Task: estimate the PET-OMat-S+D3(BJ) (machine-learned potential) result for tetragonal TiCu2MgS4 (space group No. 82).
Answer: C44 22.89 GPa, highest Γ-point phonon frequency of the simulation cell 411.6 cm⁻¹, Poisson's ratio (Hill) 0.401, polycrystalline longitudinal elastic wave velocity v_l 5.407 km s⁻¹, S-wave velocity of the polycrystalline material 2.198 km s⁻¹ and Debye characteristic temperature from elastic data 277.0 K

Task: estimate the vdW-DF3-opt1 result for tetragonal Zn4NiRh3 (space group No. 123).
Answer: density of states N(E) averaged over approximately E_F ± 0.4 eV 0.672 states/eV per atom

Task: estimate the r2SCAN meta-GGA result for Li substituting for Si in Co3Si (space group P63/mmc) (25% Li) (remark: doubtful: the cells may be in different spin or electronic states, so their differences needn't come from the stated change).
Answer: density of states N(E) averaged over approximately E_F ± 0.4 eV 0.844 states/eV per atom and total spin magnetic moment of the cell 17.27 μB

Q: What does GGA-PBEsol give for monoclinic NbTaBiAlO8 (space group No. 3) (remark: doubtful: the cell and its end members may not have kept one structure)?
A: The mixing energy relative to Bi2TaNbO8 and Al2TaNbO8 in the P2 structure is 86.46 meV atom⁻¹.

Q: What does DFT-LDA give for hexagonal KICl2 (11-20) (space group No. 194) (t_film = 5.0 Å)?
A: The theoretical band gap E_g is 2.1 eV.

Task: estimate the HSE12s result for a neutral vacancy on the P sublattice (site 5 of 7) in rhombohedral Al3In4P7 (space group No. 160) (supercell size: 42 atoms).
Answer: theoretical energy of the lowest unoccupied state relative to the highest occupied state 0.000 eV

Task: estimate the DFT-LDA result for a nanosheet of Ga2Mn2Se5 (remark: not the ground state).
Answer: electron work function 4.1 eV

Task: estimate the HSE06 hybrid DFT result for tetragonal Cu3NiPt2 (001) (space group No. 141) (t_film = 11.0 Å).
Answer: density of states N(E) averaged over approximately E_F ± 0.2 eV 0.491 states/eV per atom